crystal, symmetry, case, functional, surface energy [J/m²]
Pt7Sn3 (100) surface, #12, t_film = 15.2 Å, PET-OMat-S (machine-learned potential), 0.8